GGA-PBEsol run on Zr₅MnSb₃ (space group P6₃/mcm), ISPIN = 1 finished: D(E) averaged from about 0.4 eV below to about 0.4 eV above E_F = 0.810 states/eV per atom, energy referenced to the solution from a ferromagnetic initial guess = 19.90 meV per Mn atom
r²SCAN run on YTaN2O (space group Fmmm), on the lattice of LaTaN2O (remark: doubtful) finished: effective mass of electrons = 0.43 m0
r²SCAN run on Mn₂Co₂₁B₆ (space group Fm-3m), biaxially strained by +0.75% in the (001) plane (remark: doubtful) finished: energy relative to the unstrained structure = 1.103 meV per atom, direction-averaged in-plane stress σ_ip (positive for tension) = 2.442 GPa
r²SCAN run on Ti₂Ta₂Nb₂C₃ (space group C2/m), ε_biax = +1.5% in the (001) plane, all other strains zero finished: nearest-neighbor distance averaged over all atoms = 2.151 Å, shortest Ta–X distance (X in the first shell) = 2.165 Å, longest Ta bond length in the first coordination shell = 2.202 Å
HSE06 run on Sn4H8N2S2 (space group C2/c) finished: calculated smallest direct gap = 2.832 eV
WC run on LiPd2In (space group Fm-3m) finished: volume per atom = 15.3 A^3/atom
GGA-PBEsol run on Au₂CuGe₄ (space group R-3m) finished: calculated electronic band gap = 0.00 eV
r²SCAN run on ReNi₄Pd₂Zn (space group P-4m2) finished: calculated electronic band gap = 0.00 eV
r2SCAN+D3(BJ) run on VMo₃S₇Se (space group Cm), ε_[001] = -1%, uniaxial finished: lattice constant a = 25.09 Å, b-axis lattice constant = 3.194 Å, cell length c = 5.470 Å, theoretical density = 4.983 g/cm^3, nearest-neighbor distance averaged over all atoms = 2.381 Å, shortest Se–X distance (X in the first shell) = 2.512 Å
r²SCAN run on Zn₅CdSiO₈ (space group Immm) finished: strong-absorption onset (α = 10 μm⁻¹) = 3.810 eV, reflectance R at λ = 589 nm = 12.49 %, index of refraction at 589 nm = 2.093, Im(ñ) at 589 nm = 0.006, index of refraction at 193 nm = 1.963, Im(ñ) at 193 nm = 0.697
LDA run on CoNiCl₆ (space group P-31m), +3% axial strain along [0001] at fixed cross-section (remark: doubtful: the average over energy may be far from the value at the Fermi level itself, and can even change the other way) finished: D(E) averaged from about 0.2 eV below to about 0.2 eV above E_F = 0.535 states/eV per atom
SevenNet-l3i5 (machine-learned potential) run on Cu3Au-type Pt₃Ge finished: volume per atom = 15.6 A^3/atom